Computed values

Crystal; Space group; System; Method; Remark; ²⁷Al Fermi contact coupling A_iso [MHz]; ²⁷Al anisotropic hyperfine constant b (A∥ = a + 2b) [MHz]
w-AlN; -; Cr incorporated on the Al sublattice (Cr_Al), charge 0, spin 3/2, about Cs symmetry, nucleus: Al with 4 N at 1.85 to 1.90 Å, 3.15 Å from the atom with the most spin, mean of 2 alike; r2SCAN on HSE06 geometries; the isotropic part lacks core polarization; 5.44; 0.53
alpha-Al2O3; No. 167; Cu–N defect pair (Cu_i–N_O), charge -1, spin 1/2, about C1 symmetry, nucleus: Al with 5 O at 1.79 to 2.08 Å and 1 Cu at 2.12 Å, with the most spin; r2SCAN on HSE06 geometries; "this charge is never the stable one; the isotropic part lacks core polarization"; 1002; 29.2
h-BN; -; Be–Al defect pair (Be_B–Al_B), at the measured lattice, charge 0, spin 1/2, about C1 symmetry, nucleus: Al with 4 N at 1.75 to 2.03 Å, part of the defect, 1.79 Å from the atom with the most spin; PBEsol on HSE06 geometries; the isotropic part lacks core polarization; -26.1; 4.35
wurtzite GaN; P63mc; Al on Ga's site next to Ca on Ga's site, charge +1, spin 1, about C1 symmetry, nucleus: Al with 4 N at 1.85 to 1.91 Å, part of the defect, 4.0 Å from the atom with the most spin; HSE; the isotropic part lacks core polarization; -1.01; 0.19
hexagonal La2O3; No. 164; F–Al defect pair (F_O–Al_La), charge 0, spin 1/2, on the O site with 6 La at a mean 2.73 Å, about C1 symmetry, nucleus: Al with 4 O at 1.79 to 1.81 Å, part of the defect, 3.95 Å from the atom with the most spin; DD-PBE0 on HSE06 geometries; "the cell is far too small for this state; the isotropic part lacks core polarization"; 15.4; 0.36